Simulation summary

We ran r2SCAN molecular dynamics on the recoil ejection of W from the surface of clean W(110) + 7.1 O/nm² (out-of-plane outward kick to W, recoil energy 14.09 eV, surface bonds 10 W-W and 2 W-O, 1.15 Å below the highest atom, 0.85 nm² cell, T 0 K, one MD run) and found that its ΔPE at 140.06 fs is 10.99 eV, its ΔPE at 182.01 fs is 11.85 eV, its ΔPE at 232.31 fs is 11.78 eV and its ΔPE at 286.3 fs is 11.61 eV.

We ran r2SCAN molecular dynamics on the recoil ejection of Cl from the surface of reconstructed OH-terminated amorphous SiO₂ after addition of HCl at 2.8 per nm² (kick along the outward normal to the Cl atom, which has no covalent bonds to the surface and lies 0.25 Å below the highest atom, 1.45 nm² cell at 0 K, one trajectory after a recoil of 1.915 eV) (remark: may be off, as the trajectory didn't conserve energy well; a learned potential made the glass) and found that its ΔPE at 185.8 fs is 1.30 eV and its ΔPE at 233.8 fs is 1.43 eV.

When the recoil ejection of Br from the surface of (1̄11) surface of monoclinic HfO₂, originally clean, then dosed with 0.8 HBr per nm² (PKA: outermost Br with 3 Br–Hf bonds to the surface, E_PKA = 5.594 eV, direction: outward normal, cell: 1.31 nm², temperature: 0 K, one trajectory) is calculated with r2SCAN molecular dynamics, the ΔPE at 14.8 fs is 0.51 eV, the ΔPE at 29.8 fs is 1.23 eV, the ΔPE at 44.8 fs is 1.80 eV, the ΔPE at 62.8 fs is 2.33 eV and the ΔPE at 80.8 fs is 2.73 eV.

When the recoil ejection of F from the surface of Si(111), with one Cl on each top Si atom, then modified (Cl replaced by F: 0.9 per nm²) (kick along the outward normal to the F atom, which has 1 F-Si bond to the surface and lies 0.46 Å below the highest atom, 1.15 nm² cell at 0 K, one trajectory after a recoil of 6.7 eV) is calculated with r2SCAN molecular dynamics, the ΔPE at 6.87 fs is 1.73 eV, the ΔPE at 15.3 fs is 3.46 eV, the ΔPE at 24.22 fs is 4.48 eV, the ΔPE at 37.98 fs is 5.32 eV, the ΔPE at 55.1 fs is 5.74 eV and the ΔPE at 71.22 fs is 5.82 eV.

When one impact of a neutral 25 eV H atom on MgO(100) surface without adsorbates (at normal incidence onto a 0 K slab, trajectory passing 1.09 Å from O and 1.11 Å from Mg, both at the top, depths measured from the host's highest atom, positive downward, negative above) is calculated with r2SCAN molecular dynamics (remark: one trajectory, not a mean), the ΔPE at 34.1 fs is 3.09 eV and the ΔPE at 76 fs is 2.00 eV.

We ran r2SCAN molecular dynamics on one impact of a neutral 50 eV Ar atom on rearranged amorphous Al₂O₃ with F (normal incidence at 0 K, aimed 0.1 Å off the highest Al, the path missing an F 1.3 Å above the top by 0.84 Å and a top-level Al by 0.10 Å, z measured downward from the host's highest atom, negative above it) (remark: one trajectory, not a mean; a learned potential made the glass) and found that its ΔPE at 0.8 fs is -0.02 eV, its ΔPE at 5 fs is 0.12 eV, its ΔPE at 9.2 fs is 1.64 eV, its ΔPE at 13.4 fs is 8.70 eV, its ΔPE at 19 fs is 8.68 eV and its ΔPE at 25.6 fs is 11.63 eV.

We ran r2SCAN molecular dynamics on one impact of a neutral 15 eV Ar atom on Si₀.₅Ge₀.₅(100)-(2×1):Cl surface with one Cl bonded to each dimer atom (perpendicular incidence, impact site 0.1 Å from the centre of the largest hollow among the top atoms, path missing Ge (1.2 Å below the top) by 1.85 Å and Ge (2.5 Å below the top) by 0.23 Å, slab temperature 0 K, depth origin at the host's highest atom, increasing downward) (remark: one trajectory, not a mean) and found that its ΔPE at 1.3 fs is -0.03 eV, its ΔPE at 8.9 fs is 0.02 eV, its ΔPE at 16.6 fs is 0.30 eV, its ΔPE at 24.3 fs is 0.82 eV, its ΔPE at 32.2 fs is 1.09 eV and its ΔPE at 40.2 fs is 0.81 eV.

When the recoil ejection of MoS from the surface of clean Mo(110) + 7.2 S/nm² (single trajectory, E_recoil = 11.58 eV, whole-group kick of MoS (shared ligands counted) outward along the normal, 10 Mo-Mo + 1 Mo-S + 3 S-Mo anchoring bonds, Mo depth 1.72 Å below the highest atom, 0.84 nm² cell at 0 K) is calculated with r2SCAN molecular dynamics, the ΔPE at 134.19 fs is 9.26 eV, the ΔPE at 167.7 fs is 9.40 eV, the ΔPE at 205.92 fs is 9.48 eV and the ΔPE at 244.14 fs is 9.94 eV.

We ran r2SCAN molecular dynamics on the recoil ejection of GaF from the surface of initially bare amorphous InGaZnO4, then modified (O replaced by 2 F: 0.9 per nm²) (kick along the outward normal to the group GaF as a whole with ligands that it shared with its neighbours, which has 3 Ga-O, 1 Ga-F and 1 F-In bonds to the surface and whose Ga lies 1.48 Å below the highest atom, 1.16 nm² cell at 0 K, one trajectory after a recoil of 17.18 eV) (remark: a learned potential made the glass) and found that its ΔPE at 82.48 fs is 10.60 eV, its ΔPE at 103.62 fs is 11.28 eV, its ΔPE at 126.56 fs is 11.73 eV, its ΔPE at 158.11 fs is 12.13 eV, its ΔPE at 191.11 fs is 12.55 eV and its ΔPE at 224.11 fs is 12.28 eV.

We ran r2SCAN molecular dynamics on one impact of a neutral 15 eV Ar atom on clean Cu(111) dosed with 9.1 Cl atoms per nm² (incidence: normal, impact parameters: 0.84 Å (Cl, 1.6 Å above origin) and 0.17 Å (Cu, 0.4 Å below origin), slab temperature: 0 K, depth origin: topmost host atom, positive downward) (remark: the total energy wasn't well conserved; one trajectory, not a mean) and found that its ΔPE at 53.9 fs is 5.66 eV, its ΔPE at 70.5 fs is 5.06 eV, its ΔPE at 102.9 fs is 6.45 eV, its ΔPE at 145.6 fs is 8.75 eV, its ΔPE at 203.7 fs is 5.76 eV and its ΔPE at 257.3 fs is 5.60 eV.

When one impact of a neutral 25 eV Cl atom on rearranged form of bare β-Si3N4(0001) (incident along the normal, aimed at a point 0.1 Å from the highest Si atom, on a line that passes 0.10 Å from Si 0.6 Å below the top and 1.66 Å from N at the top, slab at 0 K, depths below the host's highest atom, negative above it) is calculated with r2SCAN molecular dynamics (remark: one trajectory, not a mean), the ΔPE at 63.7 fs is 18.56 eV, the ΔPE at 96.8 fs is 14.63 eV, the ΔPE at 173 fs is 10.53 eV, the ΔPE at 200.7 fs is 7.85 eV, the ΔPE at 225.7 fs is 6.52 eV and the ΔPE at 295.9 fs is 5.39 eV.